Calculated properties

Formula; Symmetry; System; Method; Remark; Change in rigid work of separation per Re atom relative to the pure crystal [eV]; Theoretical cohesive strength for rigid-block separation [GPa]; Relative change in peak traction with respect to the pure crystal [%]
cobalt; P6₃/mmc, hexagonal; (0001) cleavage with Re replacing Co atoms at the fracture plane, Re areal density 4.78 nm⁻², i.e. 1 per 4 in-plane primitive cells, uncharged cell, interlayer spacing 1.98 Å at the cut; DFT-PBEsol; not checked against measurements; 0.33; 38.4; 5.9